Simulation summary

a-InGaZnO4 (6.9 OH/nm²), band of the bend of OH bonded to two Zn (mixed with the bend of OH bonded to Ga and In; the lower in wavenumber of 2 such; one mode per cell) at the reacting site before the step O-H* + O-SiH2(NEt2)* → (O)2SiH2* + HNEt2 (earlier: SiH2(NEt2)2 binds at O-H and loses NEt2 as HNEt2), 1.2 nm² cell by r2SCAN+rVV10 (remark: one small patch, and a learned potential made the glass) => share of the named motion in the band 59 %
hafnium boride HfB2 in #191, nickel diffusing interstitially by DFT (r2SCAN) => magnetic moment of Ni (in the lowest state) 0 μB, relaxation volume (in the lowest state) 20.9 Å³, shortest Ni-B distance (in the lowest state) 1.93 Å
hydroxylated monoclinic ZrO2(001), with 7.5 bridging OH per nm², band of the bend of OH bonded to two Zr (the 2nd highest in wavenumber of 4 such; one mode per cell) at the reacting site before the step O-H* + SiMe3(NMe2) → O-SiMe3* + HNMe2, 1.1 nm² cell by rev-vdW-DF2 (remark: not checked against measurements) => infrared intensity (per cell, field normal to the surface) 14 km/mol
zirconium nitride ZrN in #225, boron atoms randomly occupying nitrogen lattice sites, 12.0 per 100 lattice sites, or 24% of the N sites, atoms at rest, averaged over directions by r2SCAN + Kubo-Greenwood on PBEsol geometries => residual resistivity 29.8 μΩ cm, residual resistivity per defect concentration 2.5 μΩ cm per % of sites
bond scission in Al(CH3)3* to give Al(CH3)2* and CH3* on Al-terminated RuAl(100) with a pre-existing Cl adlayer of 5.6 atoms per nm², 1.07 nm² cell by RPBE//rev-vdW-DF2 (remark: the search may have missed a lower arrangement of the layer) => activation barrier from the adsorbed reactant 0.49 eV, reverse activation barrier from the separately adsorbed products 0.88 eV, energy of the transition state relative to the gas-phase reactant 0.42 eV, energy of the transition state less that on the clean surface, both relative to the gas 0.12 eV
4H-SiC in #186, substitutional vanadium on the silicon site paired with a vacant carbon site, 4H polytype, charge -2, spin 1/2, on the hexagonal site of C and the quasi-cubic site of Si, about Cs symmetry, nucleus: V with 3 C at 2.12 to 2.26 Å and 3 Si at 2.49 to 2.59 Å, part of the defect and with the most spin by PBEsol on HSE06 geometries (remark: transition-metal guests' couplings missed their lab check; the orbital term is left out, and may be large) => isotropic ⁵¹V hyperfine coupling a -73.5 MHz, axial ⁵¹V hyperfine coupling b (A∥ = a + 2b) -67.3 MHz
single Nb adatom on the Pt(100) surface by r2SCAN+rVV10 (remark: the adatom is metastable, as it's lower once it enters or rearranges the surface) => energy change on exchange with a surface atom -0.634 eV
hydroxylated m-HfO2(-111) surface with 2.3 nm⁻² terminal and 2.3 nm⁻² bridging OH, reaction OH* + HCOOH → O2CH* + H2O (surface group's replacement), 1.31 nm² cell by HSE06-D3(BJ)//r2SCAN+rVV10 (remark: not checked against measurements; no saddle was found) => overall barrier (largest rise from any state to a later one, desorption included) 1.01 eV
gaseous Si(NMe2)2, name: bis(dimethylamido)silicon by binary-encounter-Bethe (BEB) theory on G0W0 levels//ωB97X-D3(BJ) (remark: this method missed its lab check) => peak total electron-impact ionization cross section 20.9 Å²
Si(100)-(2×1):F with F–Si–Si–F dimers, C atom (bonded to 3 H and N; C-N 1.47 Å; one of 2 alike) of intact adsorbed ZrCp(NMe2)3, coverage 0.85 per nm² by HSE06 ΔSCF on r2SCAN+rVV10 geometries (remark: its lab check passed, but had no case like this; at best metastable, as a reacted form is lower) => core-level C 1s binding energy (from the vacuum level of the adsorbate-free surface, calibrated to one measured line) 291.39 eV
PH2 adsorbed on Al/Cu-terminated η2-CuAl(001) (axes b < c < a) by rev-vdW-DF2 => net Bader charge on the adsorbate -0.79 e, work function change on adsorption (one adsorbate per 1.23 nm²) -0.09 eV, highest harmonic wavenumber of the adsorbate 2293 cm-1
bare β-Si3N4(0001), C atom (in C8H12Pt; bonded to H, 2 C and Pt) of reacted Pt(MeCp)Me3 (split into C9H15Pt (on N and Si) and H (on N)), coverage 0.67 per nm² by r2SCAN ΔSCF on r2SCAN+rVV10 geometries (remark: not checked against measurements; the surface is metastable, as it has a lower form; other products may be lower) => initial-state part of the C 1s shift (relative to C bonded to H, 2 C and Pt in gaseous Pt(MeCp)Me3, a mean over 2 such atoms) 2.24 eV
joint attack of HF and H3O⁺ on Si(OH)3-OGa(OH)2(H2O) (a cluster representing gallium silicate) that breaks the Si–O bond in water, 3 further explicit waters, etchant at 1 mol/L, its parts already together, an alternative to the lowest path found, associative path by LC-ωPBE-D3(BJ)/SMD//B3LYP-D4 (remark: this method missed its lab check; the metal has fewer neighbors than in many solids, so may react far more easily than its film; the metal may hold too few waters; forms with a further bridge, which can be much lower, were left out) => Gibbs energy barrier at 25 °C (largest rise from the reactants or any minimum reached first) 62.9 kJ/mol
aqueous cleavage of the Sn-O bond of Sn(OH)3-OSn(OH)2CH3 (a cluster model of a tin-oxo resist) by F⁻, 3 further explicit waters, etchant at 1 mol/L, a path on which the metal first binds the new group by ωB97M-V/SMD//B3LYP-D4 (remark: this method missed its lab check; the change with temperature is unreliable; the metal has fewer neighbors than in many solids, so may react far more easily than its film; the metal may hold too few waters; ωB97M-V's barriers on metals are below measured ones; forms with a further bridge, which can be much lower, were left out) => Gibbs energy barrier at 80 °C (largest rise from the reactants or any minimum reached first) 41.0 kJ/mol, log10 of the Eyring rate per bond in s⁻¹ (80 °C, 1 mol/L of etchant) 6.8
Mo in Im-3m, Mg-C pair (Mg on Mo's site and interstitial C), 108-site supercell, 3.50 Å apart, sharing 2 host neighbours, C beside 6 Mo by PBEsol on rescaled r2SCAN geometries (remark: not checked against measurements; the interaction reaches far, so further shells and periodic images may matter) => binding energy (positive if they attract) 0.232 eV
(CH3)2NNH2* → CH3N(CH2)NH2* + H* on Cp-precovered Rh(111) (1.9 Cp/nm²), 1.57 nm² cell by harmonic transition-state theory on RPBE//rev-vdW-DF2 (remark: any barrier to entering the layer is left out; may be too fast, as any rise to the separated fragments isn't counted) => log10 of the reaction probability per collision from the gas (300 °C, if the layer doesn't block it) -13.5